crystal	symmetry	theory	remark	result
SrAgSCl	#166	r²SCAN+rVV10 shifted to the HSE06 gap	-	refractive index at long wavelengths 2.10; electronic permittivity 4.40; refractive index at 589 nm 2.19; birefringence at long wavelengths 0.031; birefringence at 589 nm 0.049; Abbe number 13
AuTiS₂	#194	HSE06 hybrid DFT	-	sizes of the largest moments within atomic spheres (Ti) 0.69 μB
Sr3Ni4Ir2	C2/m	r2SCAN meta-GGA	-	magnetic moment 0.00 μB per atom
NiO2F	P-1	r²SCAN+U+rVV10	metallic, and in good metals electrons carry most of the heat	bulk over shear modulus 1.44; longitudinal sound speed 4.59 km/s; transverse sound speed 2.76 km/s; mean sound speed 3.05 km/s; Debye temperature 403 K; minimum lattice thermal conductivity 1.1 W/(m K)
Pd₃PtCu₃	#148	r2SCAN meta-GGA	-	interband ε2 (3 eV) 11; interband ε2 (5 eV) 5.4
MgPuN₂	#12	r2SCAN meta-GGA	-	magnetic moment 0.00 μB per atom
Mn₂MoSe₄	#1	r2SCAN meta-GGA	-	shear modulus 19.9 GPa; Young's modulus 49.4 GPa; Poisson ratio 0.24; density 5.59 g/cm³; hydrostatic bulk modulus 31.7 GPa; universal anisotropy index 1.4
rubidium tetrabromozincate	#14	r²SCAN+rVV10	-	elastic constant (C46) 0.3 GPa
WNiRh₂	#139	r2SCAN meta-GGA	-	field gradient Vzz (W) -5.64 ×10²¹ V/m²; field gradient's asymmetry (W) 0.00; field gradient Vzz (Ni) -3.10 ×10²¹ V/m²; field gradient's asymmetry (Ni) 0.00; quadrupole coupling size (Ni) 12.1 MHz; highest NQR line (Ni) 6.07 MHz
Fe(C3H6O)2(SCN)2	P-1	r²SCAN+rVV10	-	Curie Weiss temperature 55 K
Cs2ScU3O12	R-3m	r2SCAN meta-GGA	-	states at Fermi level with spin-orbit coupling 0.35 per eV per atom
potassium iodoplatinate	#128	r²SCAN+rVV10	-	electrons per atom (filled shells, K 3p) 6.0; band centre from the valence band top (filled shells, K 3p) -13.10 eV; electrons per atom (filled shells, Pt 5d) 8.7; band centre from the valence band top (filled shells, Pt 5d) -3.45 eV; electrons per atom (filled shells, I 5p) 5.3; band centre from the valence band top (filled shells, I 5p) -1.63 eV